DFT results

formula, symmetry, method, remark, formation energy referenced to the R-3m phases of CuAlO2 and AgAlO2 [meV per atom]
CuAgAl2O4, P2/m, PBEsol+U, doubtful: it includes the strain energy of another functional's geometry, 15.84